First-principles data

Compound; Symmetry; Functional; Result
Cl1 F5 N1 Re1; P21/m; r2SCAN; r2SCAN gap without the coupling 2.09 eV
O4 Rh1 Tl5; C2/m; HSE06; calculated band gap with spin-orbit coupling 0.00 eV
DyRu2Si2; I4/mmm; r2SCAN; "states at the Fermi level per eV per atom of its element (Dy 5d) 0.53; states at the Fermi level per eV per atom of its element (Ru 4d) 0.48; states at the Fermi level per eV per atom of its element (Si 3p) 0.17"
F5 Rh1 Sr1; P21/c; r2SCAN shifted to the HSE06 gap; "refractive index at 589 nm (at 22° from c) 1.66; refractive index at 589 nm (along b) 1.69; refractive index at 589 nm (at 28° from a) 1.73"